With r2SCAN with spin-orbit coupling, we obtain for Bi2PoTe2 in C2/m, no. 12 (temperature: 300, doping: 20) an electron conductivity effective mass m*c (n = 10²⁰ cm⁻³, T = 300 K) of 0.22 m_0, an inertial (conductivity) effective mass at 300 K with 10²⁰ holes/cm³ of 0.14 m_0, a power factor S²σ at optimal hole doping at 300 K for a relaxation time of 10 fs of 17.6 μW/(cm K²) and a p-type PF_max (best axis, 300 K, τ = 10 fs) of 25.8 μW/(cm K²).
With r2SCAN meta-GGA, we obtain for CaMg15Si8 in F-43m, no. 216 (temperature: 300, doping: 20) an electron conductivity effective mass m*c (n = 10²⁰ cm⁻³, T = 300 K) of 0.40 m_0, a Nv*K* for electrons (n = 10²⁰ cm⁻³, T = 300 K) of 3.5, a power factor S²σ at optimal electron doping at 300 K for a relaxation time of 10 fs of 10.2 μW/(cm K²), a maximum n-type power factor along the best axis at 300 K (τ = 10 fs) of 10.2 μW/(cm K²), an n-type PF_best/PF_worst at 300 K and the optimal doping for the best axis of 1.0 and an inertial (conductivity) effective mass at 300 K with 10²⁰ holes/cm³ of 0.47 m_0.
Calculations on Y3HfPt4PbBi3 in P-43m, no. 215 (temperature: 300, doping: 20) with r2SCAN with spin-orbit coupling yield an electron conductivity effective mass m*c (n = 10²⁰ cm⁻³, T = 300 K) of 0.43 m_0, a power factor S²σ at optimal electron doping at 300 K for a relaxation time of 10 fs of 3.3 μW/(cm K²), a maximum n-type power factor along the best axis at 300 K (τ = 10 fs) of 3.3 μW/(cm K²), an inertial (conductivity) effective mass at 300 K with 10²⁰ holes/cm³ of 0.44 m_0, a power factor S²σ at optimal hole doping at 300 K for a relaxation time of 10 fs of 3.9 μW/(cm K²) and a p-type PF_max (best axis, 300 K, τ = 10 fs) of 3.9 μW/(cm K²).